Formula & Symmetry & System & Functional & Remark & Energy of substitution [eV] \\
\hline
Ta$_5$B$_2$P & Fmmm, orthorhombic & Sn-on-Ta substitution (4-fold site), on 1 of 20 sublattice sites & HSE06 & - & 4.74 \\
Na2CaSnBr6 & R3 & Mg substituting for Na (site 2 of 2), 1 in 6 & PBEsol & - & 1.51 \\
CuPS & Pnma & Se substituting for P, 1 in 8 & r2SCAN & - & 1.24 \\
CdSnS$_2$ & P4/mmm, tetragonal & In-on-Sn substitution, on 1 of 8 sublattice sites & SevenNet-l3i5 (machine-learned potential) & doubtful: it includes the strain energy of another functional's geometry & -0.12 \\
Sc4As3Te & Cmmm & P substituting for Te, 1 in 4 & r2SCAN & - & -0.69 \\
Li$_4$OsH$_6$ & R-3c, rhombohedral & Rh-on-Os substitution, on 1 of 4 sublattice sites & optB88-vdW & doubtful: it includes the strain energy of another functional's geometry & 0.69 \\
InGaPSb & P3m1 & Se substituting for Sb, 1 in 9 & r2SCAN & doubtful & -0.17 \\
GeSb$_2$Te$_4$ & R3m, rhombohedral & Pd-on-Ge substitution, on 1 of 7 sublattice sites & PET-OMat-S (machine-learned potential) & doubtful: it includes the strain energy of another functional's geometry & -0.04 \\
Zr$_3$O & R-3c, rhombohedral & Se-on-O substitution, on 1 of 8 sublattice sites & vdW-DF-cx & doubtful: it includes the strain energy of another functional's geometry & 5.28 \\
Cu$_3$Zn & I4/mmm, tetragonal & Ag-on-Cu substitution (site 2 of 2), on 1 of 24 sublattice sites & HSE06 & - & 0.31 \\
Pd$_3$ZnIn$_2$ & P4/mmm, tetragonal & Ni-on-Pd substitution (next to 4 In, 6 Pd and 4 Zn), on 1 of 12 sublattice sites & SOGGA & doubtful: it includes the strain energy of another functional's geometry & 0.82 \\
Mo3S4 & R-3 & V substituting for Mo, 1 in 12 & MACE-MPA-0 (machine-learned potential) & - & -0.49 \\
rock-salt CdSe & - & Cu-on-Cd substitution, on 1 of 16 sublattice sites & r²SCAN+D3(BJ)-ATM & - & 1.67 \\
CdZnS$_2$ & I-4m2, tetragonal & Se-on-S substitution (next to 2 Cd and 2 Zn), on 1 of 16 sublattice sites & MS-B86bl & doubtful: it includes the strain energy of another functional's geometry & 0.13 \\
MgCu$_4$In & F-43m, cubic & Au-on-Cu substitution, on 1 of 16 sublattice sites & TM & doubtful: it includes the strain energy of another functional's geometry & -0.21 \\
Ru$_5$Rh$_2$Al$_7$ & P2/m, monoclinic & Cu-on-Rh substitution, on 1 of 4 sublattice sites & AM05 & doubtful: it includes the strain energy of another functional's geometry & 1.14 \\